r2SCAN run on H-decorated O vacancy near the interface of amorphous SiO₂ on amorphous InGaZnO₄, 2.2 Å deep in a-InGaZnO₄, measured from interface 2 (remark: one site in one model; the defect moves or rebonds away from this site; an unsure charge correction; a lower structure may be missing; the passivant doesn't stay bonded at the defect; binding against interstitial H probably comes from the glass's unlike sites, not an attraction; includes a wider rearrangement of the stack; not checked against measurements) finished: hydrogen binding energy with respect to interstitial H 6.0 Å into amorphous InGaZnO₄ (positive = bound), Fermi level in the middle of the amorphous InGaZnO₄ band gap = 0.65 eV